Calculated properties

* phosphoryl dibromide fluoride (POBr2F) (space group No. 14): G0W0 with spin-orbit coupling theoretical band gap 7.6 eV
* Ti3GeO8(010) (space group No. 65): DFT (r2SCAN) surface energy 0.7 J/m2
* Au2Ca3Ge3 (space group No. 63): DFT (r2SCAN) density 6.88 g/cm³, energy above competing phases 30 meV/atom, cohesive energy 3.84 eV/atom, states at Fermi level 0.34 per eV per atom
* Ca4AsCl5 (space group C2/m), (20-1) surface: DFT (r2SCAN) surface energy 0.3 J/m2
* hexagonal zirconium monophosphide (space group No. 194): DFT (r2SCAN) formation energy -1.6 eV/atom
* Ir6Ca2B (space group No. 225): DFT (r2SCAN) formation energy -0.3 eV/atom
* lizardite-1T (Mg3Si2O9H4): hybrid DFT (HSE06) theoretical least direct gap 6.28 eV
* Ga5Cu6 (space group No. 8): DFT (r2SCAN) volume 14 Å³/atom